{"compound": "ScGdO3", "space_group": "P63/mmc", "method": "r²SCAN", "VB1–VB2 splitting in the spin channel of the VBM [eV]": 0.14}
{"compound": "LaSc5", "space_group": "R32", "method": "r²SCAN", "ρ × λ (worst axis) [×10⁻¹⁶ Ω m²]": 25.7, "degree of spin polarization of the current [%]": 18}